Simulation summary

Crystal, Symmetry, Functional, Density of states within about 0.4 eV of the Fermi level [states/eV per atom]
Au1 Cu2 In1 Sn4, "P-3m1, No. 164", DFT-r2SCAN, 0.395
Ag1 Ca2 Pd4 Sb3, "P-4m2, No. 115", vdW-DF3-opt1, 0.453